First-principles data

Within r2SCAN+rVV10, Ga₂AsP(112) [P4̄m2] [zincblende (110)] deposited on InGaSb₂(100) [P4̄m2] [zincblende (110)] is found to have a work of separation per unit area of 0.69 J m-2, a shortest film–substrate distance of 2.56 Å and a dipole potential step across the interface of 0.33 eV.
Within r2SCAN+rVV10, SrTiO₃(110) [Pm3̄m] deposited on BiFeO₃(112̄0) [R3c] is found to have a work of separation per unit area of 2.69 J m-2, a shortest film–substrate distance of 1.91 Å and a dipole potential step across the interface of -0.47 eV.
Within r2SCAN+rVV10 with HSE06 band edges, a film of Sb₂Se₃(100) [Pnma] on TiO₂(112) [I4₁/amd] (remark: this method missed its lab check) is found to have a VBM of the film relative to the substrate of 2.75 eV and a CBM of the film relative to the substrate of 0.50 eV. Measurements on the interface of TiO2 with Sb2Se3 find a conduction band offset of 0.74 eV (Sb2Se3's edge is the higher, film, from valence band offset and separately derived band gaps, HAXPES Kraut method).
Within r2SCAN+rVV10, P4/mmm FePt(101) on P42/mnm MgSb2O6(001) (remark: this method failed a lab check: work of separation) is found to have a work of separation per unit area of 2.71 J m-2.
HfW₂(100) [Fd3̄m] deposited on MgS(100) [Fm3̄m] was studied in r2SCAN+rVV10 (remark: this method failed a lab check: work of separation), where its work of separation per unit area equals 2.26 J m-2.
Within r2SCAN+rVV10 with HSE06 band edges, a film of MgSe(100) [Fm3̄m] on BaSe(100) [Fm3̄m] is found to have a VBM of the film relative to the substrate of 0.13 eV and a CBM of the film relative to the substrate of 0.00 eV.
a NiZn/6H-SiC(0001) stack was studied in r2SCAN with HSE06 band edges (remark: this method failed its lab check), where its n-type SBH equals 1.16 eV and its p-type SBH equals 1.75 eV.
Within r2SCAN+rVV10, Nb(110) [Im3̄m] deposited on CuAl₂(110) [I4/mcm] is found to have a work of separation per unit area of 3.57 J m-2, a shortest film–substrate distance of 2.67 Å and a V_CPD of 0.25 eV.
Cmcm NbB(111) on Fd-3m LaRh2(110) was studied in r2SCAN+rVV10, where its work of separation per unit area equals 4.53 J m-2, its shortest film–substrate distance equals 2.14 Å and its V_CPD equals 0.39 eV.
Within r2SCAN+rVV10 with HSE06 band edges, a Mo(110)/La-terminated La₂SiO₅(010) stack is found to have an n-type SBH of 2.02 eV.
Fm-3m CaS(100) on P42/mnm MgF2(100) was studied in r2SCAN+rVV10 with HSE06 band edges, where its VBM of the film relative to the substrate equals 5.23 eV and its CBM of the film relative to the substrate equals -1.01 eV.
Within r2SCAN with HSE06 band edges, a Rh₂Ge/AlP(001) stack (remark: this method failed a lab check: a barrier's change between two contacts on one III–V crystal; this method failed a lab check: a barrier's change between two nitrides or other such compounds on Si or Ge) is found to have an n-type SBH of 0.83 eV and a p-type SBH of 1.43 eV.
P4/nmm Ba2OTe(001) on I-4 ZnAl2Se4(100) was studied in r2SCAN+rVV10 with HSE06 band edges, where its VBM of the film relative to the substrate equals 2.82 eV and its CBM of the film relative to the substrate equals 2.00 eV.
Within r2SCAN meta-GGA, crystalline Pt₃Au on an a-Al₂O₃ substrate, interfacial oxygen 2 nm⁻² (remark: a learned potential made the glass; this method failed its lab check) is found to have an effective metal work function of 5.827 eV.
Ti₃Ca on an a-HfO₂ substrate was studied in r2SCAN meta-GGA (remark: a learned potential made the glass; this method failed a lab check: effective work function on HfO₂), where its effective metal work function equals 3.212 eV.
a CuAu(101)/Cu₂O(111) stack was studied in r2SCAN+rVV10 (remark: this method failed a lab check: a work of adhesion's change between two substrates), where its interface separation energy equals 1.80 J m-2 and its metal–substrate work of adhesion W_a (not exceeding 2σ_metal) equals 1.80 J m-2.
Fm-3m Al(100) on P41212 TeO2(100) was studied in r2SCAN+rVV10 with HSE06 band edges (remark: this method failed a lab check: a barrier's change between two metals on one substrate), where its n-type SBH equals 1.49 eV and its p-type SBH equals 2.64 eV.
Within r2SCAN+rVV10 with HSE06 band edges, Pm-3m HfIr3(111) on P-31m SrSb2O6(11-20) (remark: this method failed a lab check: a barrier's change between two metals on one substrate) is found to have an n-type SBH of 0.67 eV and a p-type SBH of 4.18 eV.
Within r2SCAN+rVV10 with HSE06 band edges, a film of RbCaF₃(110) [Pm3̄m] on GaSb(110) [F4̄3m] is found to have a VBM of the film relative to the substrate of -6.02 eV and a CBM of the film relative to the substrate of 2.08 eV.
AgGaTe₂(103) [I4̄2d] deposited on AgAlTe₂(103) [I4̄2d], lattice match 3 was studied in r2SCAN+rVV10, where its work of separation per unit interface area equals 1.13 J m-2, its shortest cross-interface distance d_min equals 2.62 Å and its potential energy step across the interfacial dipole layer equals -0.39 eV.
SnO(001) [P4/nmm] deposited on GaN(112̄0) [P6₃mc] was studied in r2SCAN+rVV10, where its work of separation per unit area equals 0.84 J m-2, its shortest film–substrate distance equals 2.73 Å and its dipole potential step across the interface equals -1.09 eV.
YAlO₃(001) [Pnma] deposited on Ir(110) [Fm3̄m] was studied in r2SCAN+rVV10 (remark: this method missed its lab check), where its static dielectric constant ε_⊥ of the film perpendicular to its plane equals 17.3.
Within r2SCAN meta-GGA, an Os/InP(001) stack is found to have an interfacial energy per unit area (γ_int) of 1.37 J m-2.
Within r2SCAN+rVV10, ZrS3 on WSi2N4 is found to have an E_b of 19.39 meV/Å², a d_int of 3.301 Å and an interlayer dipole step of 0.106 eV.